When F on Se's site in AgMg2InSe4 in I-42m is calculated with r2SCAN+rVV10 with HSE06 band edges, the unpaired electrons (charge +1) is 0.00, the unpaired electrons (charge 0) is 1 and the unpaired electrons (charge -1) is 0.00.
When La incorporated on the Sr sublattice in Hf3O12SnSr4 in No. 2 (Wyckoff position 2i (0.5, 0.03, 0.25)) is calculated with r2SCAN with HSE06 band edges, the unpaired electrons (charge +1) is 0.00, the unpaired electrons (charge 0) is 1 and the unpaired electrons (charge -1) is 0.00.
We ran r2SCAN with HSE06 band edges on Si on B's site in CaGaO(BO3) in Ccc2 and found that its unpaired electrons (charge +1) is 0.00, its unpaired electrons (charge 0) is 1 and its unpaired electrons (charge -1) is 0.00.
When Mg incorporated on the Al sublattice in mullite-type Al4Bi2O9 (4e site (0, 0, 0.26)) is calculated with r2SCAN with HSE06 band edges (remark: further charges may be stable), the unpaired electrons (charge 0) is 1 and the unpaired electrons (charge -1) is 0.00.